solid Gd(C5HMe4)3 (C5HMe4 has SMILES Cc1c(C)c(C)[cH-]c1C) (molecular crystal, space group R-3, 2 formula units per primitive cell, hypothetical packing copied from the Y analogue) was studied in rev-vdW-DF2, where its mean Gd-C bond length equals 2.737 Å, its shortest intermolecular C···H distance equals 2.69 Å, its shortest intermolecular hydrogen–hydrogen contact distance equals 2.20 Å and its shortest intermolecular carbon–carbon contact distance equals 3.55 Å.